Simulation summary

Crystal & Symmetry & System & Theory & Ordering energy from an MLIP-based cluster expansion [meV atom⁻¹] \\
\hline
Ag2ZnSiS4 & Pc, monoclinic & pair: Ag Zn & PET-MAD, in a cluster expansion on structures that the potential relaxed and DFT didn't & 27 \\